- amorphous Al2O3 with 7.2 OH per 100 Å² of surface, reaction O-H* + MoF6 → O-MoF5* + HF at a full inhibitor layer of ethanol (bound by EtOH + OH* → C2H5O* + H2O; 5.4 per nm²), slab cell with a surface area of 1.11 nm²: r²SCAN+rVV10 (remark: not checked against measurements; from a constrained structure, not a true saddle; one patch of a glass that a learned potential made; the slab has a lower form) change in transition-state energy due to the inhibitor (inhibited − uninhibited, most favorable site on each) 0.49 eV